Computed values

ordered Sn0.4375Si0.0625Ge0.5 (space group Cm, No. 8), V_{Ge}^× defect (site 5 of 8), 48-atom simulation cell, with respect to the elemental phases by MACE-MPA-0 (machine-learned potential) (remark: doubtful: a label or description may not fit the structure that was computed) → defect formation enthalpy ΔH_f 0.0 eV
Cu5Ge (space group C2/m), neutral Ge-on-Cu antisite (site 2 of 3), 36-atom cell, Cu-rich by r2SCAN+D3(BJ)-ATM (remark: doubtful: it includes the strain energy of another functional's geometry) → defect formation enthalpy ΔH_f 0.7 eV
PdRhSe3 (space group R-3, No. 148), V_{Rh}^× defect, 30-atom simulation cell, with respect to the elemental phases by r2SCAN+D3(BJ)-ATM → defect formation enthalpy ΔH_f 1.7 eV
Ni2CuSb (space group Fm-3m, No. 225), V_{Ni}^× defect, 32-atom simulation cell, with respect to the elemental phases by LDA (remark: doubtful: it includes the strain energy of another functional's geometry) → defect formation enthalpy ΔH_f 0.2 eV
Hf4TiS4Se6 (space group P3m1), neutral Hf vacancy (site 4 of 4), 45-atom cell, from the pure elements by LDA (remark: doubtful: it includes the strain energy of another functional's geometry) → defect formation enthalpy ΔH_f 7.2 eV
GeSi13 (space group R3, No. 146), Si_{i}^× defect, Si-rich limit, 28-atom supercell by HSE (remark: doubtful: it includes the strain energy of another functional's geometry) → defect formation enthalpy ΔH_f 4.3 eV
ordered In0.25Ga0.75S (space group R3m, No. 160), S_{i}^× defect, 32-atom simulation cell, with respect to the elemental phases by PET-MAD-S 1.6+D3(BJ) (machine-learned potential) → defect formation enthalpy ΔH_f 1.8 eV
RaMn2O3 (space group C2/m), neutral F interstitial, 36-atom cell, from the pure elements by vdW-DF2 (remark: doubtful: it includes the strain energy of another functional's geometry) → defect formation enthalpy ΔH_f -2.9 eV
ZrSi2C3 (space group Pmm2), neutral Zr interstitial, 24-atom cell, from the pure elements by r²SCAN → defect formation enthalpy ΔH_f 2.3 eV
Cd5ZnS5Te (space group P3m1, No. 156), Zn_{i}^× defect, 36-atom simulation cell, with respect to the elemental phases by mBEEF (remark: doubtful: it includes the strain energy of another functional's geometry) → defect formation enthalpy ΔH_f 1.8 eV
TaMoCo4 (space group C2/m, No. 12), Co_{Mo}^× defect, 36-atom simulation cell, with respect to the elemental phases by r²SCAN → defect formation enthalpy ΔH_f 0.4 eV
Sn2PtS2Se4 (space group P3m1), neutral Se vacancy (site 4 of 4), 36-atom cell, from the pure elements by HSE (remark: doubtful: it includes the strain energy of another functional's geometry) → defect formation enthalpy ΔH_f 1.3 eV
Mg2In5Bi (space group Pbam, No. 55), V_{In}^× defect (site 1 of 3), 32-atom simulation cell, with respect to the elemental phases by HSE (remark: doubtful: it includes the strain energy of another functional's geometry) → defect formation enthalpy ΔH_f 0.3 eV
Ba3Zn2Sn2 (space group C2/m, No. 12), V_{Zn}^× defect, 28-atom simulation cell, with respect to the elemental phases by r²SCAN → defect formation enthalpy ΔH_f 0.4 eV
Ca2Ni3P4 (space group P-4m2, No. 115), V_{Ca}^× defect, 36-atom simulation cell, with respect to the elemental phases by r²SCAN → defect formation enthalpy ΔH_f 3.8 eV
Mg3Y3Pt2Al (space group P31m, No. 157), Mg_{Al}^× defect, 54-atom simulation cell, with respect to the elemental phases by r²SCAN → defect formation enthalpy ΔH_f 0.8 eV
Ag8Cu (space group P-3m1), neutral Cu interstitial, 36-atom cell, Ag-rich by GGA-PBEsol → defect formation enthalpy ΔH_f 1.4 eV
La3Pt7Ag2 (space group C2/m), neutral La vacancy (20-fold site), 36-atom cell, from the pure elements by HSE (remark: doubtful: it includes the strain energy of another functional's geometry) → defect formation enthalpy ΔH_f 2.6 eV
Nb4NiInC2 (space group P-6m2, No. 187), O_{i}^× defect, 32-atom simulation cell, with respect to the elemental phases by OFR2 (remark: doubtful: it includes the strain energy of another functional's geometry) → defect formation enthalpy ΔH_f -1.5 eV
CrAuSe4 (space group P2/m, No. 10), Au_{Se}^× defect (next to 2 Cr and 1 Se), 24-atom simulation cell, with respect to the elemental phases by GGA-PBEsol → defect formation enthalpy ΔH_f 1.2 eV
Sc3SnCN (space group P-3m1, No. 164), V_{Sc}^× defect (next to 6 N), 36-atom simulation cell, with respect to the elemental phases by SCAN+rVV10 (remark: doubtful: it includes the strain energy of another functional's geometry) → defect formation enthalpy ΔH_f 4.2 eV
ordered Cd0.5Zn0.5Te (space group R3m, No. 160), V_{Te}^× defect (site 4 of 8), 48-atom simulation cell, with respect to the elemental phases by r²SCAN (remark: doubtful: it includes the strain energy of another functional's geometry) → defect formation enthalpy ΔH_f 2.4 eV
FrTl3I4 (space group Cmmm, No. 65), Tl_{I}^× defect (next to 1 Fr and 5 Tl), 32-atom simulation cell, with respect to the elemental phases by r²SCAN → defect formation enthalpy ΔH_f 3.6 eV
In10Sn4Bi (space group I4/m, No. 87), Bi_{i}^× defect, 30-atom simulation cell, with respect to the elemental phases by PET-OMAD-S (machine-learned potential) (remark: doubtful: the cell, or its vacuum, may be too small for this result) → defect formation enthalpy ΔH_f 0.0 eV